Computed values

Within PBEsol, Li on the Al site in silver aluminate (AgAlO$_2$) in Pna2$_1$ (substitution level 1/8) (remark: doubtful: the moment doesn't fit the electron count, so bands are partly filled on this k-mesh) is found to have a total spin moment per cell of 1.839 μB and a maximum local spin moment of 0.220 μB.
Within HSE06, Zn on the Al site (site 4 of 4) in InAl$_2$P$_3$ in P3m1 (substitution level 1/16) (remark: doubtful) is found to have a total spin moment per cell of 0.000 μB and a maximum local spin moment of 0.000 μB.
Within LDA, Sb on the Mn site in ScMnF$_5$ in C2/c (substitution level 1/4) is found to have a total spin moment per cell of 16 μB and a maximum local spin moment of 4.866 μB.
Sn on the As site in chalcopyrite magnesium silicon arsenide (Sn doping level: 5%) was studied in WC, where its total spin moment per cell equals 1 μB and its maximum local spin moment equals 0.420 μB.
P on the S site (next to 3 Hg and 1 Zn) in HgZn$_3$S$_3$Te in P3m1 (substitution level 1/12) was studied in PBEsol (remark: doubtful: the moment doesn't fit the electron count, so bands are partly filled on this k-mesh), where its total spin moment per cell equals 0.538 μB and its maximum local spin moment equals 0.053 μB.
A neutral Ga-on-Se antisite (site 2 of 4) in Ga8TeSe4S3 in P3m1 (48-atom cell) was studied in LDA (remark: doubtful: the moment doesn't fit the electron count, so bands are partly filled on this k-mesh), where its total spin moment per cell equals 0.643 μB and its maximum local spin moment equals 0.078 μB.
Sn on the Nb site in SrAlNbO$_5$ in C2/c (substitution level 1/4) was studied in PBEsol+U, where its total spin moment per cell equals 0.997 μB and its maximum local spin moment equals 0.120 μB.
Within LDA, Cl substituting for S (next to 2 Hf and 1 Zr) in a sheet of HfZrTiS6 (5.56% Cl) (remark: doubtful) is found to have a total spin moment per cell of 0.004 μB and a maximum local spin moment of 0.001 μB.
Within WC, a neutral C vacancy in YC3O6H3 in R3m (26-atom cell) is found to have a total spin moment per cell of 2 μB and a maximum local spin moment of 0.771 μB.
A sodium-on-nickel substitution in BaNiO₃ (barium nickelate) in P6₃mc (on 1 of 6 sublattice sites) was studied in PBEsol, where its total spin moment per cell equals 3 μB and its maximum local spin moment equals 0.364 μB.
Within TASK, the neutral H self-interstitial in calcium nitride hydride (Ca$_2$NH) in Fd-3m (calculated in a cell of 32 atoms) is found to have a total spin moment per cell of 1 μB and a maximum local spin moment of 0.138 μB.
Within PBEsol, a neutral Ga vacancy (8-fold site) in FeCo4Ga3 in P4/mmm (32-atom cell) (remark: doubtful) is found to have a total spin moment per cell of 19.38 μB.
Neutral interstitial Li in Rb$_2$KTlI$_4$ in P2/m (calculated in a cell of 32 atoms) was studied in r2SCAN+D3(BJ), where its total spin moment per cell equals 1 μB and its maximum local spin moment equals 0.224 μB.
A neutral Al monovacancy in a sheet of CoAlCl$_6$ (calculated in a cell of 32 atoms) was studied in PBEsol, where its total spin moment per cell equals 3 μB and its maximum local spin moment equals 0.516 μB.
Au on the Tl site in Cs$_2$NaTlF$_6$ in Fm-3m (substitution level 1/4) was studied in TASK, where its total spin moment per cell equals 1.996 μB and its maximum local spin moment equals 1.133 μB.
Within TASK, Cr substituting for Mn in H2MnP2O7 in C2/c (1 in 4) is found to have a total spin moment per cell of 19 μB and a maximum local spin moment of 4.683 μB.
A neutral I vacancy in Rb2TeBr4I2 in I4/m (36-atom cell) was studied in r2SCAN+rVV10, where its total spin moment per cell equals 1 μB and its maximum local spin moment equals 0.334 μB.
A neutral Ag monovacancy in a sheet of Ag$_2$HfCl$_6$ (calculated in a cell of 36 atoms) was studied in r2SCAN, where its total spin moment per cell equals 1 μB and its maximum local spin moment equals 0.101 μB.
Ga on the Fe site in YFe$_2$O$_4$ in P2/m (substitution level 1/8) was studied in r2SCAN+rVV10 (remark: doubtful: the moment doesn't fit the electron count, so bands are partly filled on this k-mesh), where its total spin moment per cell equals 4.853 μB and its maximum local spin moment equals 3.702 μB.
Within r2SCAN, Nb on the Ge site (6-fold site) in post-titanite CaGe$_2$O$_5$ (substitution level 1/8) is found to have a total spin moment per cell of 1 μB and a maximum local spin moment of 0.519 μB.
Within r2SCAN, I on the Te site (next to 2 In, 1 La and 3 Sr) in Sr$_2$LaInTe$_4$ in P2/m (substitution level 1/16) (remark: doubtful) is found to have a total spin moment per cell of 0.155 μB and a maximum local spin moment of 0.025 μB.
Within r2SCAN, a neutral P monovacancy (site 3 of 3) in Al$_2$B$_2$P$_3$Sb in R3m (calculated in a cell of 32 atoms) is found to have a total spin moment per cell of 1.001 μB and a maximum local spin moment of 0.332 μB.
Within HSE06, In on the Ca site (site 3 of 3) in Ca$_3$Gd$_4$O$_9$ in R3 (substitution level 1/6) (remark: doubtful) is found to have a total spin moment per cell of 57 μB.
Fe on the Zn site in pyrite-type zinc peroxide (Fe doping level: 25%) was studied in AK13, where its total spin moment per cell equals 0.002 μB and its maximum local spin moment equals 0.000 μB.